compound	symmetry	case	method	remark	formation energy [eV per atom]
NbWV2S8	P-6m2	spins ferromagnetic	PBE+D3(BJ)	-	-1.01
ordered CuAl0.5Ga0.5O2	Imm2, no. 44	-	GGA-PBEsol	-	-1.74
SrPd2Ge2	I4/mmm	-	MACE-MPA-0 (machine-learned potential)	-	-0.72
ZrRuC	P-62m, no. 189	-	PET-OMat-S (machine-learned potential)	-	-0.31
Na3Ag2Cl5	C2/m, no. 12	-	GGA-PBEsol	doubtful: it includes the strain energy of another functional's geometry	-1.27
Heusler Co2FeIn	Fm-3m	-	r²SCAN	doubtful: it includes the strain energy of another functional's geometry	0.02
MoCr2CoB3	Cmcm	-	GGA-PBE	-	-0.43
PtNi3Ge4	Pm, no. 6	-	GGA-PBE	doubtful: it includes the strain energy of another functional's geometry	-0.28